First-principles data

At the ωB97X-D3(BJ) level, the product complex of the gas-phase ligand exchange SiCl3CH2CH3 + Zn(C2H5)2 → SiCl2(CH2CH3)2 + Zn(C2H5)Cl (singlet) shows a Zn-Cl distance (bond that the reaction forms) of 2.14 Å and a Zn-Cl Mayer bond order (bond that the reaction forms) of 0.95.

According to ωB97X-D3(BJ), the reactant complex of the gas-phase ligand exchange Co(tmeda)Cl2 + Zn(C2H5)2 → Co(tmeda)(C2H5)Cl + Zn(C2H5)Cl (quartet; tmeda: tetramethylethylenediamine) has a Zn-Cl distance (bond that the reaction forms) of 2.89 Å and a Zn-Cl Mayer bond order (bond that the reaction forms) of 0.13.

According to ωB97X-D3(BJ), the reactant complex (RC) for the ligand-exchange reaction ZnCl2 + SiH2I2 → ZnClI + SiH2ClI in the gas phase (spin singlet) has a Zn-Cl distance (bond that the reaction breaks) of 2.14 Å, a Zn-Cl Mayer bond order (bond that the reaction breaks) of 1.00, a Si-I distance (bond that the reaction breaks) of 2.42 Å, a Si-I Mayer bond order (bond that the reaction breaks) of 1.12, a Zn-I distance (bond that the reaction forms) of 2.95 Å and a Zn-I Mayer bond order (bond that the reaction forms) of 0.24.